With DFT (LDA), we obtain for a neutral Te vacancy in a sheet of WMoSe2Te2 (36-atom cell) (remark: doubtful) an electron affinity χ of 4.36 eV.
With TM, we obtain for the LaSeO3F (100) surface (P-1) (9.2 Å thick layer) an electron affinity χ of 2.55 eV.
Calculations on the (11-20) surface of MgZn3Se3Te (P3m1) (4.1 Å film) with HISS yield an electron affinity χ of 2.84 eV.
With r²SCAN+rVV10, we obtain for an isolated sheet of InGaSe3 (Cmc21) (2-layer) an electron affinity χ of 4.81 eV.
Calculations on the ordered PbS0.5Se0.5 (110) surface (I41/amd) (8.5 Å thick layer) with DFT-r2SCAN yield an electron affinity χ of 3.26 eV.
Calculations on the (11-20) surface of KCaSbI6 (P312) (15.7 Å film) with DFT-HSE06 yield an electron affinity χ of 3.78 eV.
Calculations on the Rb2CaZn2S4 (010) surface (C2/m) (5.9 Å thick layer) with DFT-HSE06 yield an electron affinity χ of 2.48 eV.
With TASK, we obtain for the (001) surface of In2GaAlSe6 (C2/c) (10.5 Å film) an electron affinity χ of 3.85 eV.
Calculations on the thallium bromide (10-10) surface (P63/mmc) (11.6 Å thick layer) with r²SCAN+rVV10+SOC yield an electron affinity χ of 2.92 eV.
With DFT-r2SCAN, we obtain for the ZnHfN2 (11-20) surface (R-3m) (13.2 Å thick layer) an electron affinity χ of 2.65 eV.
Calculations on the scandium aluminate perovskite (100) surface (7.8 Å thick layer) with mBEEF yield an electron affinity χ of 3.23 eV.
Calculations on the CsTlZn2Sb2 (11-20) surface (P-3m1) (6.8 Å thick layer) with vdW-DF3-opt1 yield an electron affinity χ of 3.29 eV.